- Zr3Pd5AuAl3 (space group Imm2): DFT (PBEsol) (remark: doubtful: the cell and its end members may not have kept one structure) mixing energy relative to ZrAu2Al and ZrPd2Al in the Fm-3m structure -0.422 meV per atom